Within r2SCAN on HSE06 geometries, Co_{Hf} in monoclinic HfO2 [No. 14] (charge +2, spin 3/2, about C1 symmetry, nucleus: O with 3 Hf at 2.06 to 2.12 Å, 5.2 Å from the atom with the most spin) (remark: a lower, rearranged state exists; the ground state is unsure) is found to have an e²qQ/h for ¹⁷O of -0.98 MHz and a N↑ − N↓ in the atom's Voronoi cell of 0.107 electrons.
Within B3LYP-D4/C-PCM with no outer waters, [Co(C6H4N3)(H2O)5]+ (solvent: water) (octahedral, quartet, ligand bound by 1 ring N; ligand, in any protonation state: benzotriazole) is found to have a bond length d(Co–N) to the ligand's ring donor atom of 2.069 Å, a d_min(Co–OH2) of 2.118 Å and a maximum Co–O(water) bond length of 2.155 Å.
Within HSE06, Mn_{i} in Si-I (remark: a lower state may be missing; this method missed its lab check) is found to have a highest stable defect charge state of 2 e and a lowest stable charge state of 0.00 e.
Within transition-state theory on HSE06-D3(BJ)//r2SCAN+rVV10, the reaction C3H9OSi* + H* → C3H10OSi at a full inhibitor layer of hexamethyldisilazane (bound by SiMe3(NHSiMe3) + H* → SiC3H9* + SiC3H11N; 2.8 per nm²) on amorphous SiO2 with 4.1 OH/nm² (simulation cell cross-section 1.45 nm²) (remark: r2SCAN+rVV10 missed its lab check on layers' densities and losses; a lower path may exist; an unconfirmed saddle; one patch of a glass that a learned potential made; the loss may only thin the layer; the slab has a lower form; with estimated vibrations) is found to have a base-10 logarithm of the per-site net rate in s⁻¹ at 150 °C, assuming no competing reactions of -7.2, a base-10 logarithm of the per-site net rate in s⁻¹ at 250 °C, assuming no competing reactions of -2.5, a base-10 logarithm of the per-site net rate in s⁻¹ at 350 °C, assuming no competing reactions of 0.2 and a base-10 logarithm of the per-site net rate in s⁻¹ at 450 °C, assuming no competing reactions of 2.1.
Within PBE0-D3(BJ), the gas-phase reaction Hf(SiH3)Cl3 → HfCl3 + SiH3 is found to have a Hf-Si internuclear distance to the outgoing ligand in the undissociated reactant of 2.707 Å, a cumulative Wiberg-Mayer bond order of the leaving ligand to the remaining fragment of 0.92, a relaxed stretching force constant of the bond being broken of 120 N/m, a q_Bader(LG), reactant (LG = leaving group) of -0.34 e and a vertical bond dissociation energy, electronic energy only of 272 kJ mol⁻¹.
The N_{O}-Si_{Ga} complex in ZnGaInO4 [No. 10] (cation-ordered structure, lowest-energy configuration for each charge state) was studied in DD-r2SCAN (remark: not checked against measurements), where its lowest of the three principal elastic dipole components, charge +2, Fermi level pinned to the VBM (positive = lattice dilation) equals -3.5 eV, its intermediate principal value of the elastic dipole tensor (positive = expansive) for charge state +2, Fermi level at the VBM equals 3.0 eV and its most positive principal value of the elastic dipole tensor for charge state +2, Fermi level pinned at the VBM (positive for an expansive defect) equals 11.8 eV.
the reaction chain-C6* → CCCC* + C2* on Ru(10-15) (chain-C6: a chain of bare carbon atoms) was studied in rev-vdW-DF2 (remark: not checked against measurements), where its Δ_rE for separately adsorbed species equals -0.81 eV.
gaseous ZrF(OH)2 (name: fluorodihydroxozirconium) was studied in binary-encounter-Bethe (BEB) theory on Hartree-Fock orbitals with an ωB97M-V threshold (remark: not checked against measurements; Hartree-Fock's electronic state may differ from DFT's), where its electron-impact total ionization cross section (TICS) at 50 eV equals 7.58 Å², its electron-impact total ionization cross section (TICS) at 70 eV equals 8.43 Å², its electron-impact total ionization cross section (TICS) at 100 eV equals 8.63 Å², its electron-impact total ionization cross section (TICS) at 200 eV equals 7.42 Å², its electron-impact total ionization cross section (TICS) at 500 eV equals 4.67 Å² and its electron-impact total ionization cross section (TICS) at 1000 eV equals 2.91 Å².
A C atom (bonded to 3 F and C; one of 4 alike) of gaseous bis(hexafluoroacetylacetonato)palladium (Pd(hfac)2) (free molecule) was studied in r2SCAN ΔSCF on r2SCAN+rVV10 geometries (remark: its lab check passed, but lacked some of these elements), where its binding energy E_b of the carbon 1s level with respect to the vacuum level on a scale anchored to one measured peak equals 298.63 eV, its C 1s chemical shift referenced to the carbon atom bonded to 4 H in the free CH4 molecule equals 7.79 eV, its initial-state C 1s chemical shift referenced to C bonded to 4 H atoms in the free CH4 molecule equals 8.37 eV and its final-state contribution to the C 1s core-level shift relative to C bonded to 4 H in gas-phase CH4 equals -0.58 eV.
Within optB88-vdW//r2SCAN+rVV10, the reaction Hf(NO3)4 → Hf(NO3)3* + NO3* on hydroxylated m-ZrO2(-111) surface (4.5 bridging OH/nm²) (simulation cell cross-section 1.33 nm²) (remark: r2SCAN+rVV10 missed its lab check on barriers; a higher saddle may lie on the way) is found to have a ΔE‡ relative to the separated reactants of -2.71 eV.
Within LAK on r2SCAN geometries, an O atom (bonded to 2 In and 2 Zn at 1.95 to 2.35 Å) in amorphous multicomponent oxide with In, Ga and Zn cations in a mole ratio of 5:1:3 (sample 4, generated by quenching, no defect introduced) (remark: such values missed their lab check; a learned potential made the glass) is found to have a ¹⁷O C_Q of 2.06 MHz.
Within HSE06, F_{i} migration in Ge-I (path: the lowest for long-range travel, charge -1) (remark: the same calculation in r2SCAN missed its lab check) is found to have a ΔP_min, lowest principal value of the transition-state elastic dipole tensor less the orientational average of the ground-state one (P > 0 for expansion) of -5.0 eV, a ΔP_2 (ΔP_1 ≤ ΔP_2 ≤ ΔP_3), principal values of the saddle-point elastic dipole minus the orientation-averaged ground-state dipole, positive = expansive of 4.3 eV and a ΔP_max, largest principal elastic dipole of the transition state after subtracting the orientation-averaged ground-state dipole (positive for dilatation of the crystal) of 4.3 eV.